Simulation summary

formula & symmetry & system & theory & remark & result \\
\hline
C on As's site near the interface of Al2O3 on As-terminated In0.5Ga0.5As(001) & - & 3.8 Å into the In0.5Ga0.5As from interface 1, the upper As-terminated (001) face of In0.5Ga0.5As against Al2O3 & r2SCAN meta-GGA & one site in one model; shallow levels aren't counted & stable charge state across the In$_{0.5}$Ga$_{0.5}$As band gap -1 e \\
magnesium aluminate spinel & - & Mg-site K & r2SCAN meta-GGA & - & potassium Bader net charge at a total defect charge of -1 0.78 e \\
amorphous InGaZnO_x (In/Ga/Zn molar ratio 2/3/1) & - & O atom (bonded to 4 In; 3.64 Å from the defect) at an O vacancy (charge 0; the missing O was bonded to 2 In, 1 Ga and 1 Zn; nearest metals Zn at 1.6 Å, Ga at 1.7 Å, In at 2.4 Å, In at 2.6 Å and In at 3.5 Å) & r2SCAN meta-GGA & not checked against measurements; a learned potential made the glass; with the core hole its sign may differ & initial-state O 1s core-level binding energy shift relative to the O average in the defect-free film 0.13 eV; initial-state O 1s core-level binding energy shift relative to the same atom in the defect-free structure 0.07 eV \\
ordered In$_{0.75}$Al$_{0.25}$As & P$\bar{4}$3m & In-site Ag, chemically ordered alloy & r²SCAN+rVV10 with HSE06 band edges & a charge may not be stable; a further charge may be stable & lowest stable defect charge state -2 e \\
monolayer Al$_{2}$Te$_{3}$ in the α-In$_{2}$Se$_{3}$ structure & - & in a form that is polar, but stacked as AbBaC, on the polar form's lattice & DFT (PBEsol) & not checked against measurements; the gap closes away from the polar form, so it's sensitive to the k-mesh & total-energy difference E − E(polar) 6.95 meV per 5-atom cell \\
amorphous indium-zinc oxide (1:3 In:Zn) & - & O atom (bonded to 1 In and 3 Zn; to 1 In and 2 Zn without the defect; 3.93 Å from the defect) at interstitial H (charge +1; as a hydroxyl; nearest metals Zn at 2.2 Å, Zn at 2.3 Å, Zn at 2.5 Å, Zn at 2.7 Å and Zn at 2.7 Å) & HSE06 on r²SCAN geometries & such values missed their lab check; a learned potential made the glass & ¹⁷O quadrupolar coupling constant C_Q 3.72 MHz \\
Si₂Ge-back-bonded Ge dangling bond near the interface of SiO$_{2}$ with strain-free Si$_{0.75}$Ge$_{0.25}$(001) & - & 0.9 Å into the Si0.75Ge0.25 from interface 1, total charge 0, reaction: Ge• + H2O → Ge-OH + H & r2SCAN meta-GGA & one path at one site in one model; the released atom ends up bonded, not free; not checked against measurements & initial-state energy on the reaction path, measured from the bare neutral dangling bond and isolated H$_{2}$O 0.08 eV; transition-state energy relative to the isolated neutral dangling bond and gas-phase H$_{2}$O 0.88 eV; formation energy of the final state from the neutral dangling bond and gas-phase H$_{2}$O 0.18 eV \\
rutile SnO2 & P42/mnm & S on O's site, net spin 0 μB at charge +6 and 1 μB at charge +5, in a metastable form at charge +5 & r2SCAN meta-GGA & it has rearranged away from the named sites; one charge is never the lowest (negative U); the same atoms are lower as another defect; an unsure charge correction; such values missed their lab check & Franck–Condon relaxation energy in charge state +6 after a vertical transition from charge state +5 2.24 eV; Huang–Rhys factor in charge state +6, starting from the geometry of charge state +5 40; ħΩ (charge +6, +6/+5 configuration coordinate) 54 meV; ħΩ (charge +5, +6/+5 configuration coordinate) 23 meV \\
dimolybdenum carbide (Mo$_{2}$C) & Pbcn & Pd diffusion via vacancies, on the Mo site, paired with a V_Mo, axes a < c < b & r2SCAN meta-GGA & - & Bader charge on Pd at the saddle point -0.09 e; Pd magnetic moment at the saddle point 0 μ_B; saddle-point relaxation volume -1.7 Å^3; minimum Pd-C distance at the transition state 2.12 Å \\
wurtzite AlN & P63mc & Mg on Al's site next to Y on Al's site, charge 0, spin 1/2, about Cs symmetry, nucleus: N with 2 Al at 1.87 to 1.88 Å, 1 Mg at 2.12 Å and 1 Y at 2.17 Å, with the most spin & HSE06 hybrid DFT & - & integrated p spin density inside the atomic PAW sphere 0.469 electrons \\
protolytic elimination of C$_{2}$H$_{6}$ from Ga(C$_{2}$H$_{5}$)$_{2}$(CH$_{3}$O) + CH$_{3}$OH to form Ga(C$_{2}$H$_{5}$)(CH$_{3}$O)$_{2}$ in the gas phase & - & - & transition-state theory with Eckart tunneling on r²SCAN-D4//ωB97X-D3(BJ) & the same calculation in ωB97M-V missed its lab check on rates & log₁₀ of the second-order rate constant (cm³ molecule⁻¹ s⁻¹) in the infinite-pressure limit at 100 °C -19.0; log₁₀ of the second-order rate constant (cm³ molecule⁻¹ s⁻¹) in the infinite-pressure limit at 200 °C -18.2; log₁₀ of the second-order rate constant (cm³ molecule⁻¹ s⁻¹) in the infinite-pressure limit at 300 °C -17.6; log₁₀ of the second-order rate constant (cm³ molecule⁻¹ s⁻¹) in the infinite-pressure limit at 400 °C -17.1 \\
molybdenum disilicide (MoSi$_{2}$) & I4/mmm & defect pair of a missing Mo atom and a B interstitial defect, in a hole beside the vacant site & RPBE & not checked against measurements & formation energy relative to that of off-center B on Mo's site -0.57 eV; ΔE$_{f}$ relative to the most stable B site (Mo-rich limit set by E$_{f}$ = 0 for a native defect) 6.82 eV; ΔE$_{f}$ relative to the most stable B site (Si-rich limit set by E$_{f}$ = 0 for a native defect) 0.00 eV; formation energy relative to the most stable B site, at the midpoint of the chemical potential range 2.80 eV \\
SiO$_{2}$(101) (α-cristobalite, 4.9 single silanols/nm²) & - & band of the rock of CH3 bonded to C (mixed with the rock of CH2 bonded to C and Ru; the higher in wavenumber of 2 such; one mode per cell) at the reacting site after the step O-H* + Ru(EtCp)(dmpd) → O-Ru(dmpd)* + EtCpH (dmpd = 2,4-dimethylpentadienyl), 1.6 nm² supercell & rev-vdW-DF2 & not checked against measurements; the product may have lower forms & IR intensity per cell with the field normal to the surface 10 km/mol \\
gas-phase dissociative electron attachment e⁻ + HfCp(OH)2 → Hf(OH)2⁻ + Cp & - & - & CCSD(T)//ωB97X-D3(BJ) & not checked against measurements & thermochemical onset at 0 K 3.97 eV \\
hydroxylated monoclinic HfO$_{2}$($\bar{1}$11) with terminal and bridging OH densities of 2.3 and 2.3 nm⁻² respectively & - & band of the antisymmetric C-H stretch of CH3 bonded to C (3 modes per cell) at the reacting site after the step O-H* + AlEt3 → O-AlEt2* + C2H6, 1.3 nm² supercell & rev-vdW-DF2 & such values missed their lab check in r2SCAN+rVV10; the product may have lower forms & intensity-weighted average harmonic wavenumber 2962 cm⁻¹ \\
niobium trialuminide (NbAl$_{3}$) & I4/mmm & Al-site Ni, energetically preferred site among the inequivalent ones & PBEsol on r²SCAN geometries & not checked against measurements & defect formation energy of dissolved Ni, chemical potentials fixed by bulk Ni and bulk Al 0.37 eV \\
diamond cubic Si & Fd-3m & Te on Si's site next to a vacancy of Si, charge 0, spin 1, about C3v symmetry & DD-PBE0 on HSE06 geometries & the ground state is unsure & total spin population on the Si atoms 1.97 electrons; total spin population on the Te atoms 0.03 electrons \\
zirconium disulfide (ZrS$_{2}$) & P$\bar{3}$m1 & 1T, uniaxial stress, tensile along [0001], other stress components fully relaxed & r²SCAN+rVV10 & - & Zr-S bond length (most elongated bond of this type) under a tensile strain of 0% 2.566 Å; Zr-S bond length (most elongated bond of this type) under a tensile strain of 1% 2.566 Å; Zr-S bond length (most elongated bond of this type) under a tensile strain of 2.5% 2.567 Å; Zr-S bond length (most elongated bond of this type) under a tensile strain of 5% 2.567 Å; Zr-S bond length (most elongated bond of this type) under a tensile strain of 7.5% 2.568 Å; Zr-S bond length (most elongated bond of this type) under a tensile strain of 8.8% 2.568 Å \\
amorphous gallium-zinc oxide (2:1 Ga:Zn) & - & Zn atom (bonded to 4 O at 1.86 to 2.14 Å), pristine, quenched model 7 & HSE06 on r²SCAN geometries & such values missed their lab check; a learned potential made the glass & QCC C_Q for Zn-67 -27.9 MHz \\
hydroxylated hexagonal La$_{2}$O$_{3}$(0001) with 10.0 × 10¹⁴ OH per cm² & - & band of the bend of OH bonded to Hf and two La (the 3rd highest in wavenumber of 4 such; one mode per cell) at the reacting site before the step O-HfCl3* + H2O → O-HfCl2(OH)* + HCl (earlier: HfCl4 binds at O-H and loses Cl as HCl), 1.2 nm² supercell & r²SCAN+rVV10 & not checked against measurements; one of several forms of this termination; less sure, as it couples to atoms that were held & IR intensity per cell with the field normal to the surface 23 km/mol \\
aqueous conversion of [Sn(C2H7NO)(OH)(H2O)]⁺ (distorted seesaw, singlet, ligand bound by 1 alcohol OH and 1 amine N, protonated at coordinated alcohol O) to [Sn(C2H6NO)(H2O)2]⁺ (seesaw, singlet, ligand bound by 1 alcohol O and 1 amine N) & - & balanced by liquid water; ligand, in any protonation state: ethanolamine & PBE0-D3(BJ)/SMD//B3LYP-D4 with no outer waters & not checked against measurements & ΔG° at 25 °C 3.1 kJ mol⁻¹ \\
diamond (carbon) & - & defect pair of substitutional Si and substitutional Mg, charge +1, spin 1/2, about Cs symmetry, nucleus: C with 3 C at 1.47 to 1.66 Å and 1 Mg at 1.82 Å, 2.97 Å from the atom with the most spin, mean of 2 alike & r²SCAN on HSE06 geometries & probably depends on the cell's size; in a test radical the isotropic part was over 25% off the all-electron value & isotropic ¹³C hyperfine coupling constant 6.64 MHz; dipolar ¹³C hyperfine coupling constant T (A∥ = a$_{iso}$ + 2T) 4.81 MHz \\
interstitial H in amorphous In2O3 (in cells of 150 atoms) & - & mean over sites & HSE06 (relaxed in HSE06) + transition-state theory with r²SCAN prefactors & a learned potential made the glass; not checked against measurements & log₁₀ Γ (Γ in s⁻¹), minimum-barrier O-to-O proton hop, charge +1, T = 100 °C 3.8; log₁₀ Γ (Γ in s⁻¹), minimum-barrier O-to-O proton hop, charge +1, T = 250 °C 6.4; log₁₀ Γ (Γ in s⁻¹), minimum-barrier O-to-O proton hop, charge +1, T = 400 °C 7.8 \\
the gas-phase ligand exchange IrCl3 + SiH(CH3)3 → IrHCl2 + SiCl(CH3)3 & - & - & transition-state theory with Eckart tunneling on r²SCAN-D4//ωB97X-D3(BJ) & not checked against measurements; in ωB97M-V at 300 °C it's limited by collisions, so only an upper bound; overstated, as the saddle lies below the reactants; strong spin-orbit coupling is left out & log₁₀ of the second-order rate constant (cm³ molecule⁻¹ s⁻¹) in the infinite-pressure limit at 100 °C -9.5; log₁₀ of the second-order rate constant (cm³ molecule⁻¹ s⁻¹) in the infinite-pressure limit at 200 °C -9.5; log₁₀ of the second-order rate constant (cm³ molecule⁻¹ s⁻¹) in the infinite-pressure limit at 300 °C -9.5; log₁₀ of the second-order rate constant (cm³ molecule⁻¹ s⁻¹) in the infinite-pressure limit at 400 °C -9.4 \\
aqueous-phase rupture of the W–O linkage in WO$_{2}$(OH)-OWO$_{2}$OH, a cluster mimicking WO$_{3}$, by HF$_{2}$⁻ in the presence of NH$_{4}$⁺ & - & 3 additional explicit water molecules, 1 M preassociated etchant, incoming ligand binds to the metal first & ωB97M-V/C-PCM//B3LYP-D4 & this method missed its lab check; includes the metal's uptake of water; the metal may hold too few waters; forms with a further bridge, which can be much lower, were left out & free energy of intermediate 1 (bond not yet cleaved, new ligand other than water bound to the metal) at 25 °C with respect to the separated reactants -117.7 kJ mol⁻¹; free energy of the W–F bond-forming/H-transfer transition state TS2 at 25 °C relative to the reactants at infinite separation -96.1 kJ mol⁻¹; ΔG(IM2) relative to isolated reactants (bond unbroken, new metal-bound group other than H₂O, T = 25 °C) -154.7 kJ mol⁻¹; ΔG(separated reactants → product complex) at 25 °C -116.7 kJ mol⁻¹ \\
vitreous GeO$_{2}$ & - & one H2 molecule, at one cell's bottleneck, in a ring of 11 Ge and 11 O atoms, centred 2.15 Å from the nearest atom of the undisturbed glass, closest contact H to O 2.08 Å, at the transition state & r²SCAN+rVV10 & a learned potential made the glass & net molecular charge (Bader) 0.01 e; bond length of the molecule 0.746 Å; displacement of the most displaced atom of the amorphous host 0.23 Å; E$_{strain}$ (glass) 0.18 eV \\
Wulff shape of monoclinic (P21/c) Hf0.5Zr0.5O2 & - & with water at a chemical potential of -1.0 eV from a free molecule's energy at 0 K, built from the faces (-101), (-111), (001), (010), (011), (100), (101), (110), (111) & r²SCAN+rVV10 & not checked against measurements & percentage of surface area on (111) facets 12 %; percentage of surface area on (001) facets 8 % \\
InAlP$_{2}$, P-4m2 phase, with 3.12% of P replaced by S (6.8 × 10^20 cm^-3) & - & atomically ordered alloy, neutral dopants on a regular lattice, r2SCAN cell of the dopant-free crystal, SOC off & r2SCAN meta-GGA & the same calculation in HSE06 missed its lab check & calculated dopant-induced band-gap change ΔE$_{g}$ between host-derived band edges 0.010 eV \\
amorphous gallium-zinc oxide (1:2 Ga:Zn) & - & O atom (of those within 4 Å) whose 1s level changes most at an O vacancy (charge +2) & LAK with a full core hole on r²SCAN geometries & such values missed their lab check; a learned potential made the glass; most sites include a lasting rearrangement of the glass & E$_{centroid}$ (O K-edge XAS, 528–548 eV, 1 eV broadening, calibrated to expt. ZnO peak, avg. of the 5 sites bonded to 2 Ga + 1 Zn) 538.65 eV; E$_{centroid}$ (O K-edge XAS, 528–548 eV, 1 eV broadening, calibrated to expt. ZnO peak, avg. of the 4 sites bonded to 2 Ga + 2 Zn) 538.62 eV; E$_{centroid}$ (O K-edge XAS, 528–548 eV, 1 eV broadening, calibrated to expt. ZnO peak, avg. of the 6 sites bonded to 1 Ga + 2 Zn) 538.47 eV; E$_{centroid}$ (O K-edge XAS, 528–548 eV, 1 eV broadening, calibrated to expt. ZnO peak, avg. of the 10 sites bonded to 1 Ga + 3 Zn) 538.45 eV; mean shift of the O K-edge absorption onset relative to the same atom in the defect-free structure (31 sites) -0.14 eV; shift in the O K-edge onset energy relative to the same atom in the defect-free structure, lowest value among 31 sites -1.32 eV \\
gaseous Ni(OH)(iPr-amd) & - & name: (N,N'-diisopropylacetamidinato)(hydroxo)nickel & PBE0-D3(BJ)//ωB97X-D3(BJ) & not checked against measurements; a ground state's spin is unsure & adiabatic IE 7.13 eV \\
free-standing ZrO$_{2}$ slab (parent phase: monoclinic P21/c, orientation: ($\bar{1}$11), cation layers: 6) & - & bare, doped with 2 N for O and 1 O vacancy per 44 Å² cell, dopants in the second cation layer & r²SCAN+rVV10 & not checked against measurements; includes a move of the O vacancy to the surface & N solution energy E$_{sol}$ (NH$_{3}$ as source, H$_{2}$O as by-product) 2.766 eV per N; change in vacuum-level offset upon doping (face nearer the dopants minus far face) -0.46 eV \\
gas-phase reaction between Sn(CH$_{3}$)$_{4}$ and GeH$_{2}$ yielding the insertion product Sn(GeH$_{2}$CH$_{3}$)(CH$_{3}$)$_{3}$ & - & - & CCSD(T)//ωB97X-D3(BJ) & - & enthalpy of reaction at 298 K -205.4 kJ mol⁻¹ \\